Calculated properties

An H atom (neighbours Ga at 1.69 Å (which has 4 O), In at 1.99 Å (5 O); nearest O at 2.45 and 2.51 Å) at an O vacancy holding one H (charge -1; as H on metal; the missing O was bonded to 3 In and 1 Ga; nearest metals Ga at 2.0 Å, In at 2.2 Å, In at 2.3 Å, In at 2.7 Å and In at 3.0 Å) in amorphous InGaZnO4 with a low mass density of 5.53 g cm⁻³ was studied in LAK on r2SCAN geometries (remark: such values missed their lab check, which had only other elements; a learned potential made the glass; metals trap two of the electrons, and in HSE06 such forms are almost never as stable as charge +1), where its C_Q(²H) equals 0.044 MHz and its electric field gradient asymmetry parameter equals 0.74.